Computed values

PET-OMAD-S (machine-learned potential) predicts that a neutral ruthenium vacancy (next to 8 Al, 1 Cu and 5 Ru) in orthorhombic Ru-Cu-Al compound RuCuAl2 in #38 (pure-element reservoirs, 24-atom supercell) has a formation energy of 1.86 eV.
rev-vdW-DF2 gives a neutral tungsten vacancy (site 2 of 2) in trigonal W2Mo2Se7Te in #156 (pure-element reservoirs, 36-atom supercell) (remark: doubtful: it includes the strain energy of another functional's geometry) a formation energy of 4.48 eV.
GGA-PBE predicts that a neutral O interstitial in NbWTe4 in P-6m2 (24-atom cell, from the pure elements) (remark: doubtful: it includes the strain energy of another functional's geometry) has a formation energy of -0.10 eV.
r²SCAN predicts that a neutral arsenic vacancy (5-fold site) in monoclinic TaAs2 (tantalum diarsenide) in #12 (36-atom simulation cell, As-rich chemical potentials) has a formation energy of 3.05 eV.
DFT-LDA predicts that neutral germanium on the silicon site in rhombohedral Ge3Si in #160 (28-atom simulation cell, Ge-rich chemical potentials) (remark: doubtful: it includes the strain energy of another functional's geometry) has a formation energy of -0.02 eV.
GGA-PBEsol predicts that a neutral N vacancy (next to 3 Si and 1 Zn) in ZnSiN2 in R3m (under -1.2% of biaxial strain in the (0001) plane (on the ordered crystal's own axes), 28-atom cell, from the pure elements) has a formation energy of 5.02 eV.
rev-vdW-DF2 gives a neutral antimony vacancy (site 2 of 2) in trigonal PtGeSb2Te5 in #156 (pure-element reservoirs, 36-atom supercell) a formation energy of -0.43 eV.
GGA-PBE gives a neutral sulfur interstitial in cubic magnesium cadmium sulfide Mg3CdS4 in #221 (pure-element reservoirs, 32-atom supercell) (remark: doubtful) a formation energy of 1.76 eV.
GGA-PBE gives neutral aluminum on the gallium site in trigonal GaAl3N3P in #156 (pure-element reservoirs, 32-atom supercell) a formation energy of -1.75 eV.
MACE-MPA-0+D3(BJ) (machine-learned potential) predicts that neutral niobium on the tantalum site in rhombohedral lithium tantalum niobium oxide Li2TaNbO6 in #146 (pure-element reservoirs, 40-atom supercell) has a formation energy of 1.26 eV.
GGA-PBE predicts that a neutral hafnium vacancy in rhombohedral HfZrCN in #160 (pure-element reservoirs, 28-atom supercell) (remark: doubtful: it includes the strain energy of another functional's geometry) has a formation energy of 5.40 eV.
PET-MAD-S 1.6 (machine-learned potential) gives a neutral silicon vacancy in tetragonal tungsten disilicide (27-atom simulation cell, Si-rich chemical potentials) a formation energy of 1.77 eV.
r²SCAN gives a neutral aluminum interstitial in tetragonal silver aluminum gallium telluride Ag2AlGaTe4 in #82 (pure-element reservoirs, 32-atom supercell) a formation energy of 2.09 eV.
MACE-MPA-0 (machine-learned potential) gives a neutral aluminum vacancy in cubic cadmium zinc aluminum oxide CdZnAl4O8 in #216 (pure-element reservoirs, 28-atom supercell) a formation energy of 10.94 eV.
PET-OMat-S (machine-learned potential) gives neutral tantalum on the zinc site (14-fold site) in tetragonal Ta-Zn compound Ta4Zn5 in #139 (27-atom simulation cell, Ta-rich chemical potentials) a formation energy of 0.80 eV.
GGA-PBE gives a neutral sulfur vacancy (site 3 of 3) in monoclinic Zn5S3SeTe in #8 (pure-element reservoirs, 30-atom supercell) a formation energy of 3.39 eV.
GGA-PBEsol gives a neutral In vacancy (site 1 of 3) in In3GaP4 in Cm (32-atom cell, from the pure elements) (remark: doubtful) a formation energy of 3.90 eV.
MACE-MPA-0 (machine-learned potential) gives a neutral interstitial oxygen atom in rhombohedral Ti2CN in #166 (pure-element reservoirs, 28-atom supercell) a formation energy of 1.45 eV.
MACE-MPA-0 (machine-learned potential) gives a neutral Zn-on-Mg antisite (site 2 of 3) in Mg3ZnO4 in Pm (32-atom cell, from the pure elements) a formation energy of 2.38 eV.
r²SCAN gives neutral silicon on the titanium site in cubic TiSiO4 (titanium orthosilicate) in #216 (pure-element reservoirs, 24-atom supercell) (remark: doubtful: it includes the strain energy of another functional's geometry) a formation energy of 1.22 eV.
PET-OMat-S+D3(BJ) (machine-learned potential) gives a neutral tellurium interstitial in triclinic Sb6STe8 in #2 (pure-element reservoirs, 30-atom supercell) a formation energy of 1.92 eV.
PET-OMAD-S+D3(BJ) (machine-learned potential) predicts that a neutral In-on-P antisite (site 3 of 3) in In2PAs in Pm (24-atom cell, from the pure elements) has a formation energy of 2.29 eV.
MACE-MPA-0+D3(BJ) (machine-learned potential) gives a neutral zirconium vacancy (site 1 of 2) in tetragonal hafnium zirconium oxide HfZr3O8 in #111 (pure-element reservoirs, 24-atom supercell) a formation energy of 15.96 eV.
GGA-PBE gives a neutral silicon vacancy in nickel(II) orthosilicate spinel (pure-element reservoirs, 28-atom supercell) a formation energy of 7.35 eV.
MACE-MPA-0 (machine-learned potential) gives a neutral titanium vacancy (site 1 of 2) in trigonal Ti2W3CN4 in #156 (pure-element reservoirs, 40-atom supercell) a formation energy of 2.42 eV.
GGA-PBE gives a neutral interstitial oxygen atom in trigonal Al3PAsSb in #156 (pure-element reservoirs, 24-atom supercell) (remark: doubtful: it includes the strain energy of another functional's geometry) a formation energy of -2.15 eV.
GGA-PBEsol predicts that a neutral Sc vacancy in ScInAlN3 in P3m1 (24-atom cell, from the pure elements) (remark: doubtful: it includes the strain energy of another functional's geometry) has a formation energy of 8.93 eV.
PBE+D3(BJ) predicts that neutral molybdenum on the tungsten site (site 1 of 3) in trigonal W3MoS6Se2 in #156 (pure-element reservoirs, 36-atom supercell) (remark: doubtful) has a formation energy of -0.20 eV.
r²SCAN gives a neutral interstitial nitrogen atom in Pt (platinum) (pure-element reservoirs, 27-atom supercell) a formation energy of 2.35 eV.
MACE-MPA-0+D3(BJ) (machine-learned potential) gives a neutral O interstitial in CdZnIn4O8 in F-43m (28-atom cell, from the pure elements) a formation energy of 1.25 eV.
SevenNet-0 (machine-learned potential) predicts that neutral silicon on the molybdenum site in orthorhombic tungsten molybdenum silicide W2MoSi6 in #21 (pure-element reservoirs, 36-atom supercell) has a formation energy of 2.33 eV.
GGA-PBEsol predicts that a neutral F interstitial in Si2CGe in P-4m2 (32-atom cell, from the pure elements) has a formation energy of -1.73 eV.